1. perovskite ScLaO3, Zr substituting for La: r²SCAN with HSE06 band edges charge-state transition level (0/-) under the CBM 0.52 eV
2. monoclinic HfAg3F7 (Cm), H in an interstitial position: r²SCAN with HSE06 band edges (remark: further charges may be stable) charge-state transition level (+/-) under the CBM 0.85 eV
3. antiferrodistortive TiSrO3, antisite Ti on the Sr sublattice: r²SCAN with HSE06 band edges (remark: further charges may be stable; By its imaginary polar vibration the perfect crystal would distort at 0 K, and these numbers are for the undistorted form) charge-state transition level (2+/+) under the CBM 0.57 eV
4. monoclinic AuSbO3 (C2/m), antisite Au on the Sb sublattice: r²SCAN with HSE06 band edges (remark: The perfect crystal gains by a distortion that a defect or a carrier set off in another calculation, so it is probably unstable at 0 K, and these numbers are for the undistorted form) charge-state transition level (0/-) under the CBM 0.10 eV
5. orthorhombic WZnO3F2 (Cmcm), Cl substituting for O, 8f lattice site located at 0, 0.16, 0.11: r²SCAN with HSE06 band edges charge-state transition level (+/0) under the CBM 1.09 eV, charge-state transition level (0/-) under the CBM 0.02 eV
6. kermesite (Sb2OS2), antisite S on the Sb sublattice, Wyck. 2i, x/a = 0.01, y/b = 0.16, z/c = 0.13: r²SCAN+rVV10 with HSE06 band edges charge-state transition level (+/-) under the CBM 0.41 eV
7. orthorhombic In2Ra2O5 (Ima2), vanadium substituting for In, Wyck. 4b, frac. coords. 0.25 0.56 0.02: r²SCAN with HSE06 band edges (remark: further charges may be stable) charge-state transition level (2+/+) under the CBM 0.22 eV
8. orthorhombic Cu2O3 (Fdd2), vanadium substituting for Cu: r²SCAN with HSE06 band edges (remark: further charges may be stable) charge-state transition level (2+/+) under the CBM 0.30 eV
9. Sr5Ge2N6 (C2/c), interstitial Ge: DD-RSH-CAM charge-state transition level (0/-) under the CBM 0.64 eV
10. rhombohedral BaZn3V2O10H2 (R-3m), O monovacancy, Wyck. 18h, x/a = 0.16, y/b = 0.84, z/c = 0.56: DD-RSH-CAM (remark: By its imaginary polar vibration the perfect crystal would distort at 0 K, and these numbers are for the undistorted form) charge-state transition level (2+/+) under the CBM 2.85 eV
11. Zn2WO4 (C2/c), interstitial Zn: r²SCAN with HSE06 band edges (remark: further charges may be stable) charge-state transition level (2+/0) under the CBM 0.70 eV
12. Pb(OH)I (Pnma), Cl on O's site: r²SCAN with HSE06 band edges charge-state transition level (+/-) under the CBM 1.57 eV